Q: What does DFT-HSE06 give for Si2CGe [P-4m2] (under uniaxial strain of -1.5% in the [100] direction)?
A: The E_strained − E_unstrained is 2.629 meV atom⁻¹ and the longitudinal stress in uniaxial tension (+) or compression (−) is -3.699 GPa.

Q: What does AM05 give for eta-AuSn4 [Ccce] (-1.6% isotropic strain within the (010) plane) (remark: doubtful)?
A: The E_strained − E_unstrained is 3.601 meV atom⁻¹.

Q: What does DFT-PBEsol give for Na2Li2SnO4 [C2/m] (+3% uniaxial deformation along [100], cell otherwise fixed)?
A: The E_strained − E_unstrained is 3.929 meV atom⁻¹ and the longitudinal stress in uniaxial tension (+) or compression (−) is 3.448 GPa.

Q: What does WC give for SrAl2C2 [P-3m1] (+0.8% isotropic strain within the (0001) plane)?
A: The E_strained − E_unstrained is 1.646 meV atom⁻¹ and the mean in-plane stress σ∥ (positive = tensile) is 2.280 GPa.

Task: estimate the DFT-PBEsol result for zinc selenide [P3m1] (+2% isotropic strain within the (0001) plane).
Answer: E_strained − E_unstrained 7.061 meV atom⁻¹ and mean in-plane stress σ∥ (positive = tensile) 2.463 GPa

Q: What does PBEsol+D3(BJ) give for ordered Ga0.75Al0.25P0.25As0.75 [Amm2] (+1.5% isotropic strain within the (001) plane)?
A: The E_strained − E_unstrained is 3.505 meV atom⁻¹ and the mean in-plane stress σ∥ (positive = tensile) is 1.705 GPa.

Q: What does MACE-MPA-0 (machine-learned potential) give for AlSb [P63/mmc] (+1% biaxial strain in the (0001) plane)?
A: The E_strained − E_unstrained is 0.710 meV atom⁻¹ and the mean in-plane stress σ∥ (positive = tensile) is 0.476 GPa.

Task: estimate the GFN1-xTB (tight binding) result for α-tin [Fd-3m] (under uniaxial strain of +0.8% in the [001] direction).
Answer: E_strained − E_unstrained 0.259 meV atom⁻¹ and longitudinal stress in uniaxial tension (+) or compression (−) 0.280 GPa

Q: What does MS2 give for CsH2I [Pmmn] (+1.6% biaxial strain in the (001) plane)?
A: The E_strained − E_unstrained is 0.714 meV atom⁻¹ and the mean in-plane stress σ∥ (positive = tensile) is 0.230 GPa.

Q: What does MACE-MPA-0 (machine-learned potential) give for ordered W0.5Mo0.5Si0.5Ge1.5 [Cm] (+1% uniaxial deformation along [100], cell otherwise fixed)?
A: The E_strained − E_unstrained is 1.634 meV atom⁻¹ and the longitudinal stress in uniaxial tension (+) or compression (−) is 3.428 GPa.

Task: estimate the N12 result for RbAu3Si [R3m] (+1.5% biaxial strain in the (11-20) plane).
Answer: E_strained − E_unstrained 2.657 meV atom⁻¹ and mean in-plane stress σ∥ (positive = tensile) 1.262 GPa

Task: estimate the PET-MAD-S 1.6 (machine-learned potential) result for ordered Cd0.5Zn0.5Te [R3m] (+4.5% [1-100]/[0001] shear strain).
Answer: E_strained − E_unstrained 2.854 meV atom⁻¹ and shear stress σs 0.643 GPa

Task: estimate the DFT-PBEsol result for LaCu4In [F-43m] (+1% isotropic strain within the (001) plane).
Answer: E_strained − E_unstrained 1.349 meV atom⁻¹ and mean in-plane stress σ∥ (positive = tensile) 1.306 GPa

Q: What does rSCAN give for TiSi2C3 [P3m1] (+1% equibiaxial strain in (10-10), other strain components zero)?
A: The E_strained − E_unstrained is 3.453 meV atom⁻¹ and the mean in-plane stress σ∥ (positive = tensile) is 4.976 GPa.

Task: estimate the Hartree-Fock result for gamma-germanium nitride [Fd-3m] (under uniaxial strain of -2% in the [001] direction).
Answer: E_strained − E_unstrained 4.659 meV atom⁻¹ and longitudinal stress in uniaxial tension (+) or compression (−) -7.752 GPa

Task: estimate the PET-OMat-S (machine-learned potential) result for In2SnS [I-42d] (+1.5% isotropic strain within the (001) plane).
Answer: E_strained − E_unstrained 1.898 meV atom⁻¹ and mean in-plane stress σ∥ (positive = tensile) 0.628 GPa

Task: estimate the rev-vdW-DF2 result for BaGaAlSe4 [P4/nbm] (-1.5% isotropic strain within the (001) plane).
Answer: E_strained − E_unstrained 2.511 meV atom⁻¹ and mean in-plane stress σ∥ (positive = tensile) -0.931 GPa

Q: What does rev-vdW-DF2 give for 2H-tungsten diselenide [P63/mmc] (under uniaxial strain of -0.5% in the [11-20] direction)?
A: The E_strained − E_unstrained is 0.399 meV atom⁻¹ and the longitudinal stress in uniaxial tension (+) or compression (−) is -0.935 GPa.

Q: What does DFT-PBEsol give for Sr2ZnO3 [Pnma] (+1% isotropic strain within the (100) plane)?
A: The E_strained − E_unstrained is 1.328 meV atom⁻¹ and the mean in-plane stress σ∥ (positive = tensile) is 1.457 GPa.

Task: estimate the PET-OMAD-S (machine-learned potential) result for Na2CsNbO4 [I-42m] (-3% isotropic strain within the (001) plane).
Answer: E_strained − E_unstrained 8.146 meV atom⁻¹ and mean in-plane stress σ∥ (positive = tensile) -2.325 GPa

Task: estimate the PET-MAD-S 1.6 (machine-learned potential) result for ordered Sr0.5Ca0.5BiO3 [R3] (-2.25% equibiaxial strain in (10-10), other strain components zero).
Answer: E_strained − E_unstrained 10.39 meV atom⁻¹ and mean in-plane stress σ∥ (positive = tensile) -5.139 GPa

Task: estimate the DFT-PBEsol result for ordered In0.5Al0.5P0.5Sb0.5 [Pmm2] (-3% equibiaxial strain in (001), other strain components zero).
Answer: E_strained − E_unstrained 22.70 meV atom⁻¹ and mean in-plane stress σ∥ (positive = tensile) -4.655 GPa

Q: What does CHGNet 0.3.0+D3(BJ) (machine-learned potential) give for In3Ga3Sb2P4 [Cm] (+1.6% isotropic strain within the (001) plane)?
A: The E_strained − E_unstrained is 1.252 meV atom⁻¹ and the mean in-plane stress σ∥ (positive = tensile) is 0.449 GPa.

Task: estimate the N12 result for calcium oxide (-1.6% isotropic strain within the (111) plane).
Answer: E_strained − E_unstrained 6.080 meV atom⁻¹ and mean in-plane stress σ∥ (positive = tensile) -4.206 GPa

Task: estimate the DFT-r2SCAN result for Sn2Si2CGe3 [Amm2] (-4.5% uniaxial strain along [001], other dimensions held).
Answer: E_strained − E_unstrained 17.43 meV atom⁻¹ and longitudinal stress in uniaxial tension (+) or compression (−) -5.803 GPa

Q: What does r2SCAN+rVV10+SOC give for Na3In2GaO6 [P-31m] (+2% uniaxial deformation along [0001], cell otherwise fixed)?
A: The E_strained − E_unstrained is 3.297 meV atom⁻¹ and the longitudinal stress in uniaxial tension (+) or compression (−) is 4.393 GPa.

Task: estimate the r2SCAN+D3(BJ) result for Na2PdH6 [Fm-3m] (+3% uniaxial deformation along [001], cell otherwise fixed).
Answer: E_strained − E_unstrained 1.349 meV atom⁻¹ and longitudinal stress in uniaxial tension (+) or compression (−) 1.382 GPa

Task: estimate the r2SCAN+D3(BJ)-ATM result for indium tantalate [Cmmm] (+4.5% [010]/[100] shear strain).
Answer: E_strained − E_unstrained 2.276 meV atom⁻¹ and shear stress σs 1.336 GPa

Q: What does r2SCAN+D3(BJ) give for boron sulfide [Cmc21] (+1% uniaxial deformation along [100], cell otherwise fixed)?
A: The E_strained − E_unstrained is 0.817 meV atom⁻¹ and the longitudinal stress in uniaxial tension (+) or compression (−) is 1.829 GPa.

Task: estimate the GFN1-xTB (tight binding) result for zinc-blende AlAs [F-43m] (-0.75% biaxial strain in the (001) plane).
Answer: E_strained − E_unstrained 0.590 meV atom⁻¹ and mean in-plane stress σ∥ (positive = tensile) -0.604 GPa

Task: estimate the PET-MAD-S 1.6 (machine-learned potential) result for In2GaAsPSb [Cm] (+1.12% shear strain between [100] and [010]).
Answer: E_strained − E_unstrained 0.213 meV atom⁻¹ and shear stress σs 0.237 GPa

Task: estimate the SevenNet-l3i5 (machine-learned potential) result for A7 antimony (+0.5% isotropic strain within the (11-20) plane).
Answer: E_strained − E_unstrained 0.304 meV atom⁻¹ and mean in-plane stress σ∥ (positive = tensile) 0.303 GPa